DFT results

r²SCAN+rVV10 gives PbLiRbBr4 [No. 11] a Li quadrupolar coupling constant C_Q (absolute value) of 0.020 MHz, a highest Li NQR frequency of 0.011 MHz, an EFG V_zz (Pb) of 16.7 ×10²¹ V/m² and an EFG asymmetry parameter η at the Pb site of 0.54.
r²SCAN+rVV10 predicts that ordered Cs0.5Li0.5CuCl2 [No. 23] has a Li quadrupolar coupling constant C_Q (absolute value) of 0.026 MHz, a highest Li NQR frequency of 0.013 MHz, an EFG V_zz (Cu) of -8.25 ×10²¹ V/m², an EFG asymmetry parameter η at the Cu site of 0.10, a Cu quadrupolar coupling constant C_Q (absolute value) of 43.9 MHz and a highest Cu NQR frequency of 22.0 MHz.
DFT-r2SCAN predicts that MnPd3Ga [C2/c] has a Ga quadrupolar coupling constant C_Q (absolute value) of 8.41 MHz and a highest Ga NQR frequency of 4.34 MHz.
DFT-r2SCAN gives PtRuMnTa [No. 47] a Mn quadrupolar coupling constant C_Q (absolute value) of 3.94 MHz, a highest Mn NQR frequency of 1.13 MHz, an EFG V_zz (Ru) of -4.38 ×10²¹ V/m², an EFG asymmetry parameter η at the Ru site of 0.68, a Ru quadrupolar coupling constant C_Q (absolute value) of 48.7 MHz and a highest Ru NQR frequency of 13.6 MHz.
DFT-r2SCAN predicts that ZnMnSc2C [No. 123] has a Mn quadrupolar coupling constant C_Q (absolute value) of 124 MHz, a highest Mn NQR frequency of 37.3 MHz, an EFG V_zz (Zn) of -0.91 ×10²¹ V/m², an EFG asymmetry parameter η at the Zn site of 0.00, a Zn quadrupolar coupling constant C_Q (absolute value) of 2.70 MHz and a highest Zn NQR frequency of 0.809 MHz.
r²SCAN+rVV10 predicts that Cu2Bi2SrO4Se2 [No. 139] has a Bi quadrupolar coupling constant C_Q (absolute value) of 259 MHz, a highest Bi NQR frequency of 43.1 MHz, an EFG V_zz (Cu) of 3.42 ×10²¹ V/m², an EFG asymmetry parameter η at the Cu site of 0.00, a Cu quadrupolar coupling constant C_Q (absolute value) of 18.2 MHz and a highest Cu NQR frequency of 9.08 MHz.
DFT-r2SCAN predicts that Pu2O2S [No. 164] has a S quadrupolar coupling constant C_Q (absolute value) of 3.67 MHz and a highest S NQR frequency of 1.84 MHz.
DFT-r2SCAN predicts that Sn3NiSr [No. 107] has a Ni quadrupolar coupling constant C_Q (absolute value) of 7.83 MHz and a highest Ni NQR frequency of 3.92 MHz.
DFT-r2SCAN predicts that La2CaF8 [No. 12] has a La quadrupolar coupling constant C_Q (absolute value) of 40.7 MHz and a highest La NQR frequency of 8.68 MHz.
DFT-r2SCAN gives Ga2Ag4Ca [No. 166] a Ga quadrupolar coupling constant C_Q (absolute value) of 20.3 MHz and a highest Ga NQR frequency of 10.1 MHz.
DFT-r2SCAN gives Al2CuRh4Fe [No. 123] a Cu quadrupolar coupling constant C_Q (absolute value) of 0.975 MHz and a highest Cu NQR frequency of 0.487 MHz.
DFT-r2SCAN gives GaBa4O [No. 11] an O quadrupolar coupling constant C_Q (absolute value) of 1.05 MHz and a highest O NQR frequency of 0.282 MHz.
DFT-r2SCAN predicts that NbBaO2N [No. 123] has a Nb quadrupolar coupling constant C_Q (absolute value) of 148 MHz, a highest Nb NQR frequency of 24.7 MHz, an EFG V_zz (O) of -3.46 ×10²¹ V/m², an EFG asymmetry parameter η at the O site of 0.47, an O quadrupolar coupling constant C_Q (absolute value) of 2.14 MHz and a highest O NQR frequency of 0.619 MHz.
DFT-r2SCAN gives LaV2O9I [No. 57] an I quadrupolar coupling constant C_Q (absolute value) of 892 MHz and a highest I NQR frequency of 267 MHz.
DFT-r2SCAN predicts that BiSn4Au3Sr2 [No. 115] has a Bi quadrupolar coupling constant C_Q (absolute value) of 380 MHz and a highest Bi NQR frequency of 63.3 MHz.
DFT-r2SCAN predicts that Al2Ga2Ag3 [No. 12] has an Al quadrupolar coupling constant C_Q (absolute value) of 6.68 MHz and a highest Al NQR frequency of 1.94 MHz.
DFT-r2SCAN gives TaAlO4 [No. 109] a Ta quadrupolar coupling constant C_Q (absolute value) of 1382 MHz and a highest Ta NQR frequency of 282 MHz.
r²SCAN+rVV10 gives C2H8NNaO6P2 [P-1] a N quadrupolar coupling constant C_Q (absolute value) of 1.49 MHz and a highest N NQR frequency of 1.18 MHz.
DFT-r2SCAN gives BiLi6CsO6 [No. 166] a Li quadrupolar coupling constant C_Q (absolute value) of 0.183 MHz, a highest Li NQR frequency of 0.093 MHz, an EFG V_zz (Bi) of 10.4 ×10²¹ V/m², an EFG asymmetry parameter η at the Bi site of 0.00, a Bi quadrupolar coupling constant C_Q (absolute value) of 107 MHz and a highest Bi NQR frequency of 17.8 MHz.
DFT-r2SCAN predicts that Al2GaScO6 [No. 15] has a Ga quadrupolar coupling constant C_Q (absolute value) of 33.5 MHz, a highest Ga NQR frequency of 17.1 MHz, an EFG V_zz (Al) of -1.40 ×10²¹ V/m², an EFG asymmetry parameter η at the Al site of 0.11, an Al quadrupolar coupling constant C_Q (absolute value) of 4.95 MHz and a highest Al NQR frequency of 1.48 MHz.
DFT-r2SCAN predicts that Fe2HfSc [No. 123] has a Hf quadrupolar coupling constant C_Q (absolute value) of 1159 MHz, a highest Hf NQR frequency of 243 MHz, an EFG V_zz (Fe) of -3.58 ×10²¹ V/m² and an EFG asymmetry parameter η at the Fe site of 0.89.
DFT-r2SCAN predicts that SrHf4(AsO4)6 [R-3] has an As quadrupolar coupling constant C_Q (absolute value) of 15.3 MHz and a highest As NQR frequency of 8.37 MHz.
DFT-r2SCAN gives TiCr2B4 [Immm] a Cr quadrupolar coupling constant C_Q (absolute value) of 8.20 MHz and a highest Cr NQR frequency of 4.24 MHz.
r²SCAN+rVV10 predicts that GaLaBa2Te5 [No. 2] has a Ga quadrupolar coupling constant C_Q (absolute value) of 15.9 MHz and a highest Ga NQR frequency of 9.09 MHz.